First-principles data

Zn13Na (space group No. 226) by r2SCAN -> compression modulus 80 GPa
ZrTeS4 (space group No. 10) by r²SCAN+rVV10 -> compression modulus 35 GPa
Mg2Rh4GaSn (space group P4/mmm) by r2SCAN -> compression modulus 170 GPa
C16H32O4 (space group No. 2) by r²SCAN+rVV10 -> compression modulus 11 GPa
CaAu6Zn (space group P4/mmm) by r2SCAN -> compression modulus 106 GPa
Al3Pt2RhZr3 (space group No. 189) by r2SCAN -> compression modulus 164 GPa
V6Cr2Ga (space group C2/m) by r2SCAN -> compression modulus 121 GPa
ZnCuF5 (space group No. 15) by r2SCAN -> compression modulus 85 GPa
Zn2Rh3Fe (space group No. 123) by r2SCAN -> compression modulus 203 GPa
SnHf2Sb3 (space group No. 115) by r2SCAN -> compression modulus 94 GPa
V2Si4O11 (space group No. 2) by r²SCAN+U -> compression modulus 93 GPa
neodymium cuprate (space group No. 64) by r2SCAN -> compression modulus 146 GPa